The (1 0 0) surface of Cr1 Si1 (space group P4/nmm) (film thickness 10.5 Å) was studied in DFT (PBEsol), where its specific surface energy equals 2.93 J/m².
The (100) surface of CdAs2 (space group Pna21) (10.3 Å film) was studied in PBEsol+D3(BJ), where its electron affinity (EA) equals 3.62 eV.
The neutral point defect Va_Bi (site 2 of 5) in Bi5 S4 Sb1 Te5 (space group P1) (30-atom simulation cell, with respect to the elemental phases) was studied in PET-OMAD-S+D3(BJ) (machine-learned potential), where its defect formation energy equals 1.92 eV.
The neutral point defect Mn_Cr in a sheet of Cr1 Mn1 Se4 (periodic cell with 36 atoms) was studied in r2SCAN meta-GGA, where its thickness d from the bottommost to the topmost atom equals 2.973 angstrom, its average displacement of first-nearest-neighbor atoms away from the defect site equals -0.032 angstrom and its largest displacement magnitude among host-lattice atoms equals 0.034 angstrom.
A neutral Li interstitial in K5AuI4 (space group I4/mmm) (30-atom cell, from the pure elements) was studied in optB88-vdW (remark: doubtful: it includes the strain energy of another functional's geometry), where its defect formation energy equals 0.85 eV.
The (0 1 0) surface of Al1 As3 In4 Sb2 (space group Cm) (film thickness 8.7 Å) was studied in r²SCAN+D4, where its IP equals 5.08 eV.
Within r2SCAN meta-GGA, Re substituting for Ga in alpha-Ga2O3 (space group R-3c) (1 in 16) is found to have a unit-cell parameter a of 5.015 angstrom, a cell parameter along the c axis of 13.50 angstrom, a mean distance between the dopant and its 6 nearest neighbours of 2.067 angstrom and a ΔV/V (per-atom volumes) of 1.666 %.
Within HSE06 hybrid DFT, a neutral O interstitial in La3Co2Sn7 (space group P2/m) (24-atom cell) is found to have a density of states within about 0.4 eV of the Fermi energy of 0.437 states/eV per atom.
Within DFT-LDA, orthorhombic CdP2 is found to have a theoretical maximum bandgap in the neighbourhood of the Fermi energy of 1.310 eV and a theoretical HOMO-LUMO gap of 1.310 eV. When CdP2 (phase not stated) is measured, the band gap is 1.93 eV (approximate).
Within r2SCAN meta-GGA, Cu2 Hf1 In2 Pd2 Zr1 (space group P-4m2) is found to have a V/N of 17.0 Å^3/atom.
The point defect N_O in Al1 O1 Sr3 (space group Pm-3m) (1/8 substitution) was studied in DFT (PBEsol), where its substitutional energy equals 3.97 eV.
Within r2SCAN meta-GGA, Si1 Sn1 Zr3 (space group Cmmm) is found to have a density of states within about 0.4 eV of the Fermi energy of 0.712 states/eV per atom.